First-principles data

According to DFT-r2SCAN, O12 Sm2 Te3 (#164) has a heat of formation of -1.86 eV per atom.
At the DFT-r2SCAN level, Ba1 Ru1 Si1 (#129) shows a heat of formation of -0.63 eV per atom.
According to DFT-r2SCAN, WC-type zirconium monotelluride has a heat of formation of -1.04 eV per atom.
At the r²SCAN+U+rVV10 level, Al1 As1 Cu1 O5 (#11) shows a heat of formation of -1.84 eV per atom.
According to DFT-r2SCAN, Al1 F4 In1 (#62) has a heat of formation of -3.20 eV per atom.
According to DFT-r2SCAN, Ba2 Mg1 O6 Po1 (#225) has a heat of formation of -2.29 eV per atom.
According to r²SCAN+rVV10, Eu2 Sr2 Te3 (#166) has a heat of formation of -1.65 eV per atom.
At the r²SCAN+rVV10 level, P1 S1 Th1 (#129) shows a heat of formation of -1.79 eV per atom.
At the r²SCAN+U level, K1 Mo2 O12 P3 (#60) shows a heat of formation of -2.33 eV per atom.
According to r²SCAN+rVV10, Mg1 Sr4 Te5 (#166) has a heat of formation of -1.80 eV per atom.
According to DFT-r2SCAN, chromium tetraboride (CrB₄) (#58) has a heat of formation of -0.27 eV per atom.
At the r²SCAN+rVV10 level, Ta2Mo7S2 (I4/mmm) shows a heat of formation of -0.30 eV per atom.
At the DFT-HSE06 level, Bi8 In3 Ir1 O28 Sb1 Ta3 (#1) shows a heat of formation of -1.67 eV per atom.
According to DFT-r2SCAN, Ba2 O6 Pb1 Ti1 (#6) has a heat of formation of -2.64 eV per atom.
According to r²SCAN+rVV10, Cl1 O12 Sb4 Tl2 Y1 (#148) has a heat of formation of -1.82 eV per atom.
At the HSE06+D3 level, Al1 Be2 Cu1 Te4 (#121) shows a heat of formation of -0.41 eV per atom.
At the DFT-r2SCAN level, N2 Se2 Zr3 (#194) shows a heat of formation of -1.66 eV per atom.
According to DFT-r2SCAN, Bi1 Sc6 Se4 (#63) has a heat of formation of -1.47 eV per atom.
At the DFT-r2SCAN level, CsW2O6 (R3m) shows a heat of formation of -2.35 eV per atom.
According to DFT-r2SCAN, Ge3 O12 Sn4 Ti1 (#148) has a heat of formation of -1.87 eV per atom.
At the r²SCAN+U+rVV10 level, F15 Sn2 Ti2 (#1) shows a heat of formation of -3.08 eV per atom.
According to DFT-r2SCAN, Br4 Cl2 Na2 Th1 (#136) has a heat of formation of -2.04 eV per atom.
At the DFT-HSE06 level, yttrium fluoroselenide (YSeF) (#63) shows a heat of formation of -3.11 eV per atom.
At the r²SCANh level, rubidium cyanate (RbOCN) (#46) shows a heat of formation of -1.07 eV per atom.